First-principles data

## F2 on the hydroxylated (-111) facet of monoclinic-phase ZrO2 bearing 4.5 bridging OH nm⁻², coverage 0.75 per nm², reacted: split into 2 × F (on Zr), 1 F-F bond opened
r2SCAN+rVV10 results
shortest bond from adsorbate F to surface Zr: 1.99 Å
shortest hydrogen bond donated by surface O-H groups, H···F distance: 1.56 Å